Simulation summary

Si: the Si(001) surface with 2 Sn and 2 H added, structure 25a53b by PBEsol -> energy relative to the starting structure -3.00 eV